Computed values

formula & method & remark & log10 of an upper bound on the high-pressure rate constant in s⁻¹ (200 °C) & log10 of an upper bound on the high-pressure rate constant in s⁻¹ (300 °C) & log10 of an upper bound on the high-pressure rate constant in s⁻¹ (400 °C) \\
\hline
gas-phase reaction ZnMe(CF3) → ZnMe + CF3 & a collision-limit estimate on r²SCAN-D4//PBE0-D3(BJ) & not checked against measurements & -13.8 & -8.2 & -4.3 \\